{"formula": "orthorhombic bismuth hafnium titanium oxide Bi₂HfTiO₇", "sg": "Imma", "xc": "r2SCAN with independent particles and HSE06's gap", "Abbe number": 17.2, "spread of the onset of absorption between polarisations [eV]": 0.05, "electronic permittivity by independent particles": 5.93, "limiting solar efficiency of a film 500 nm thick [%]": 0.1, "absorption coefficient at 589 nm [per μm]": 0.00}
{"formula": "monoclinic mercury(I) tungstate", "sg": "P2₁/c", "xc": "r2SCAN with independent particles and HSE06's gap", "Abbe number": 12.1, "spread of the onset of absorption between polarisations [eV]": 0.21, "electronic permittivity by independent particles": 5.13, "limiting solar efficiency of a film 500 nm thick [%]": 1.1, "absorption coefficient at 589 nm [per μm]": 0.00}
{"formula": "orthorhombic lead lutetium oxide Pb₄Lu₂O₇", "sg": "Iba2", "xc": "r2SCAN with independent particles and HSE06's gap", "Abbe number": 13.3, "spread of the onset of absorption between polarisations [eV]": 0.06, "electronic permittivity by independent particles": 4.95, "limiting solar efficiency of a film 500 nm thick [%]": 1.3, "absorption coefficient at 589 nm [per μm]": 0.00}
{"formula": "monoclinic zinc tin oxide ZnSnO₂", "sg": "P2₁/c", "xc": "r2SCAN with independent particles and HSE06's gap", "Abbe number": 11.9, "spread of the onset of absorption between polarisations [eV]": 0.51, "electronic permittivity by independent particles": 4.45, "limiting solar efficiency of a film 500 nm thick [%]": 2.1, "absorption coefficient at 589 nm [per μm]": 0.00}
{"formula": "triclinic hafnium zirconium oxide Hf₇ZrO₁₆", "sg": "P1", "xc": "r2SCAN with independent particles and G0W0's gap", "Abbe number": 53.8, "spread of the onset of absorption between polarisations [eV]": 0.08, "electronic permittivity by independent particles": 4.29, "limiting solar efficiency of a film 500 nm thick [%]": 0.0, "absorption coefficient at 230 nm [per μm]": 0.00}
{"formula": "calcium ferrite-type NaScTiO₄", "xc": "r2SCAN with independent particles and HSE06's gap", "Abbe number": 26.1}
{"formula": "orthorhombic Ga₃B₁₇N₁₈", "sg": "Amm2", "xc": "r2SCAN with independent particles and HSE06's gap", "Abbe number": 18.2, "spread of the onset of absorption between polarisations [eV]": 0.15, "electronic permittivity by independent particles": 2.79, "limiting solar efficiency of a film 500 nm thick [%]": 1.3, "absorption coefficient at 589 nm [per μm]": 0.00}
{"formula": "anti-bixbyite trimagnesium dinitride", "xc": "r2SCAN with independent particles and G0W0's gap", "Abbe number": 17.3, "spread of the onset of absorption between polarisations [eV]": 0.00, "electronic permittivity by independent particles": 4.29, "limiting solar efficiency of a film 500 nm thick [%]": 2.1, "absorption coefficient at 589 nm [per μm]": 0.00}